DFT results

* amorphous InGaZnO4 of low density (5.53 g/cm³), O atom (neighbours Ga at 1.82 Å (which has 4 O), In at 2.04 Å (5 O), In at 2.26 Å (4 O); 3.21 Å from the defect) at an O vacancy (charge 0; the missing O was bonded to 2 In and 1 Ga; nearest metals In at 1.9 Å, In at 2.0 Å, Ga at 2.9 Å, Zn at 3.9 Å and Zn at 4.0 Å): r²SCAN (remark: not checked against measurements; a learned potential made the glass; with the core hole its sign may differ) initial-state chemical shift of the O 1s binding energy from its mean in the defect-free film -0.46 eV, defect-induced initial-state shift in the O 1s binding energy of the same atom -0.43 eV